With scalar-relativistic r2SCAN, we obtain for an isolated neutral O–Tc atom pair (lowest electronic state found, spin-unrestricted) a mean-square total spin ⟨S²⟩ at a distance of 0.45 Å of 0.76, a mean-square total spin ⟨S²⟩ at a distance of 0.5 Å of 0.75, a mean-square total spin ⟨S²⟩ at a distance of 0.6 Å of 0.75, a mean-square total spin ⟨S²⟩ at a distance of 0.7 Å of 0.75, a mean-square total spin ⟨S²⟩ at a distance of 0.8 Å of 0.75 and a mean-square total spin ⟨S²⟩ at a distance of 0.9 Å of 0.75.